Simulation summary

Compound	Space group	Functional	Remark	Excess enthalpy over a mechanical mixture of P21/m LaCN2F and P21/m LaCN2Cl [meV per atom]
La2C2N4ClF	Pm	PBEsol	doubtful: the cell and its end members may not have kept one structure	38.41